Simulation summary

Task: estimate the DFT (r2SCAN) result for a neutral Mg-on-Al antisite in Mg2AlN2I (space group I-4m2) (30-atom cell, from the pure elements).
Answer: formation enthalpy 0.99 eV